Computed values

| Formula | System | Method | Remark | Result |
|---|---|---|---|---|
| Ag in place of one Rh atom in the top plane of the Rh(100) surface | - | RPBE on rescaled rev-vdW-DF2 geometries | the same calculation in rev-vdW-DF2 missed its lab check on pure metals | energy to replace one rhodium atom with silver using the elemental solids as reservoirs -0.16 eV; segregation energy E_seg with respect to the same type of site at a depth of 3.7 Å (negative if this site is favoured) -1.25 eV |
| Hf_W in W(100) (site depth 1.5 Å) | - | r²SCAN+rVV10 on rescaled rev-vdW-DF2 geometries | the same calculation in rev-vdW-DF2 missed its lab check on pure metals | energy to replace one tungsten atom with hafnium using the elemental solids as reservoirs 0.15 eV; segregation energy E_seg with respect to the same type of site at a depth of 4.6 Å (negative if this site is favoured) -0.04 eV |
| Ru substituting for one Ti atom 2.8 Å beneath the Si/Ti-terminated (131) surface of C54 TiSi2 | axis convention a < b < c | rev-vdW-DF2 | this method missed its lab check on pure metals | energy to replace one titanium atom with ruthenium using the elemental solids as reservoirs 0.57 eV; segregation energy E_seg with respect to the same type of site at a depth of 4.6 Å (negative if this site is favoured) 0.19 eV |
| Zn in place of one Ir atom in the top plane of the stepped Ir(211) surface | - | r²SCAN+rVV10 on rescaled rev-vdW-DF2 geometries | the same calculation in rev-vdW-DF2 missed its lab check on pure metals | energy to replace one iridium atom with zinc using the elemental solids as reservoirs -1.37 eV; segregation energy E_seg with respect to the same type of site at a depth of 4.6 Å (negative if this site is favoured) -1.33 eV |
| F_Si in δ-Ni2Si(100) (Ni termination, depth 0.6 Å) | fluorine atom shifts off its nominal site on relaxing, crystal axes b < a < c | r²SCAN+rVV10 on rescaled rev-vdW-DF2 geometries | the same calculation in rev-vdW-DF2 missed its lab check on pure metals; the clean slab may be magnetic | incorporation energy of F in place of Si (F supplied by gaseous HF minus ½ H2, displaced atom going to crystalline Si) 1.83 eV |
| phosphorus replacing one aluminum atom in the outermost layer of the (110) surface of RuAl terminated by aluminum and ruthenium | - | BEEF-vdW on rescaled rev-vdW-DF2 geometries | the same calculation in rev-vdW-DF2 missed its lab check on pure metals | formation energy of substitutional P at the Al site relative to PH3(g) − 3/2 H2(g) and Al(s) -0.83 eV; segregation energy E_seg with respect to the same type of site at a depth of 4.2 Å (negative if this site is favoured) -0.62 eV |
| Cu substituted at the Ta position in non-crystalline Ta36Si14N50 | mean value over the sites sampled | r2SCAN meta-GGA | not checked against measurements; a learned potential made the glass; the glass settled further at some sites; only 1 site gave a value | substitutional defect formation energy (bulk Cu and bulk Ta reservoirs) 1.51 eV |
| Ru_Mo in Mo(110) (site depth 2.1 Å) | - | r²SCAN+rVV10 on rescaled rev-vdW-DF2 geometries | the same calculation in rev-vdW-DF2 missed its lab check on pure metals | energy to replace one molybdenum atom with ruthenium using the elemental solids as reservoirs 0.67 eV; segregation energy E_seg with respect to the same type of site at a depth of 4.4 Å (negative if this site is favoured) 0.05 eV |
| C in place of one Al atom 4.9 Å below the Al/Sc-terminated Al3Sc(111) surface | C relaxes off the site | BEEF-vdW on rescaled rev-vdW-DF2 geometries | the same calculation in rev-vdW-DF2 missed its lab check on pure metals | ΔE_sub for C replacing Al, with μ(C) = E(CH4, gas) − 2 E(H2, gas) and μ(Al) = E(solid Al) per atom 3.50 eV |
| F_Mo in MoSi2(112) (tetragonal, Si-terminated, site depth 5.0 Å) | relaxed F position: off-site | r²SCAN+rVV10 on rescaled rev-vdW-DF2 geometries | the same calculation in rev-vdW-DF2 missed its lab check on pure metals | incorporation energy of F in place of Mo (F supplied by gaseous HF minus ½ H2, displaced atom going to crystalline Mo) 4.51 eV |
| In_Ir defect 3.5 Å beneath the Si-terminated (011) surface of IrSi | lattice parameters b < a < c | BEEF-vdW on rescaled rev-vdW-DF2 geometries | the same calculation in rev-vdW-DF2 missed its lab check on pure metals; a whole plane shifted sideways, so it may depend on the slab's size | formation energy of substitutional In at the Ir site relative to InH3(g) − 3/2 H2(g) and Ir(s) -0.02 eV |
| Cl substituting for one Ti atom at a depth of 4.2 Å in Al-terminated γ-TiAl(110) | reference cell for Miller indices: 4 atoms | RPBE on rescaled rev-vdW-DF2 geometries | the same calculation in rev-vdW-DF2 missed its lab check on pure metals | incorporation energy of Cl in place of Ti (Cl supplied by gaseous HCl minus ½ H2, displaced atom going to crystalline Ti) 2.68 eV |
| one iodine atom incorporated on the aluminum sublattice in the outermost plane of the aluminum-terminated (110) face of Al3Ta | relaxed I position: off-site | RPBE on rescaled rev-vdW-DF2 geometries | the same calculation in rev-vdW-DF2 missed its lab check on pure metals | incorporation energy of I in place of Al (I supplied by gaseous HI minus ½ H2, displaced atom going to crystalline Al) -0.01 eV; segregation energy E_seg with respect to the same type of site at a depth of 5.3 Å (negative if this site is favoured) -4.60 eV |
| Al in place of one Si atom 5.0 Å below the Si/Ti-terminated TiSi(210) surface | axes b < c < a | BEEF-vdW on rescaled rev-vdW-DF2 geometries | the same calculation in rev-vdW-DF2 missed its lab check on pure metals | energy to replace one silicon atom with aluminum using the elemental solids as reservoirs 0.92 eV |
| S in place of one Mo atom 4.1 Å below the Si-terminated Mo3Si(110) surface | - | rev-vdW-DF2 | this method missed its lab check on pure metals | formation energy of substitutional S on the Mo site relative to H2S(g) − H2(g) and Mo(s) 1.52 eV |
| Br in place of one Si atom 2.1 Å below the Sc-terminated ScSi(010) surface | axes c < a < b | rev-vdW-DF2 | this method missed its lab check on pure metals | incorporation energy of Br in place of Si (Br supplied by gaseous HBr minus ½ H2, displaced atom going to crystalline Si) 0.93 eV; segregation energy E_seg with respect to the same type of site at a depth of 5.4 Å (negative if this site is favoured) -0.36 eV |
| Al_Ta in Ta(110) (site depth 2.2 Å) | - | r²SCAN+rVV10 on rescaled rev-vdW-DF2 geometries | the same calculation in rev-vdW-DF2 missed its lab check on pure metals | energy to replace one tantalum atom with aluminum using the elemental solids as reservoirs -0.18 eV; segregation energy E_seg with respect to the same type of site at a depth of 4.6 Å (negative if this site is favoured) 0.26 eV |
| Sn_Pt in Pt(111) (site depth 2.3 Å) | - | RPBE on rescaled rev-vdW-DF2 geometries | the same calculation in rev-vdW-DF2 missed its lab check on pure metals | Sn-for-Pt substitution energy vs. α-Sn(s) and Pt(s) -1.50 eV; segregation energy E_seg with respect to the same type of site at a depth of 4.6 Å (negative if this site is favoured) -0.26 eV |
| Rh substituted at the W position in non-crystalline W36Si14N50 | mean value over the sites sampled | r2SCAN meta-GGA | not checked against measurements; a learned potential made the glass; the glass settled further at some sites | substitutional defect formation energy (bulk Rh and bulk W reservoirs) -0.16 eV |
| substitutional Ni on one Si site 0.4 Å below the Si-terminated NbSi2(10-12) surface | relaxed Ni position: off-site | r²SCAN+rVV10 on rescaled rev-vdW-DF2 geometries | the same calculation in rev-vdW-DF2 missed its lab check on pure metals | E_sub (Ni replacing Si, vs. solid Si and FM solid Ni) 1.07 eV; segregation energy E_seg with respect to the same type of site at a depth of 4.1 Å (negative if this site is favoured) -0.38 eV |
| Ni_Co defect 0.7 Å beneath the Si-terminated (111) surface of CoSi2 | - | rev-vdW-DF2 | this method missed its lab check on pure metals; the thin clean slab is slightly more stable with its upper planes slid | substitution energy (Ni taken from ferromagnetic solid Ni, Co returned to ferromagnetic solid Co) -0.13 eV; segregation energy E_seg with respect to the same type of site at a depth of 3.8 Å (negative if this site is favoured) -0.14 eV |
| single H-for-Si substitution 2.5 Å under the mixed Ni–Si termination of NiSi(111) | axes b < a < c, H sits at the side of the vacancy, whose formation is included | r²SCAN+rVV10 on rescaled rev-vdW-DF2 geometries | the same calculation in rev-vdW-DF2 missed its lab check on pure metals | substitution energy (H taken from gaseous ½ H2, Si returned to solid Si) 1.84 eV; segregation energy E_seg with respect to the same type of site at a depth of 4.9 Å (negative if this site is favoured) 0.22 eV |
| Al substituted at the Pd position in non-crystalline Pd80Si20 | mean value over the sites sampled | r2SCAN meta-GGA | not checked against measurements; a learned potential made the glass | substitutional defect formation energy (bulk Al and bulk Pd reservoirs) -0.89 eV |
| substitutional boron impurity on a host site 2.3 Å below the stepped (10-15) face of ruthenium | - | rev-vdW-DF2 | this method missed its lab check on pure metals | formation energy of substitutional B at the Ru site relative to BH3(g) − 3/2 H2(g) and Ru(s) 0.10 eV; segregation energy E_seg with respect to the same type of site at a depth of 3.9 Å (negative if this site is favoured) -0.79 eV |